{"compound": "TiF", "space_group": "Fm-3m, no. 225", "system": "at p = 10 GPa", "method": "DFT (LDA)", "average volume per atom [A^3/atom]": 10.4}